Calculated properties

## N on O's site in amorphous InGaZnO4 (cooled at 3 K/ps), at an O site originally bonded to In at 2.06 Å, In at 2.09 Å, In at 2.10 Å
HISS results
remark: a learned potential made the glass; not checked against measurements, and a related check on crystals missed; one site in one model
(+/-) CTL below the CBM: 1.19 eV
(+/-) CTL above the VBM: 2.37 eV